DFT results

Calculations on KSrBi [P4/nmm] with SG4 yield a calculated band gap of 0.6 eV.